crystal	method	remark	complex binding energy for neutral defects (positive if bound) [eV]
Hf_Mo–H_ad complex in free-standing monolayer 2H-MoS2	HSE06	the same atoms are lower as another defect; not checked against measurements	1.54
Cl on S's site beside Cl on S's site in the same plane in free-standing monolayer 2H-WS2	rev-vdW-DF2	not checked against measurements	0.45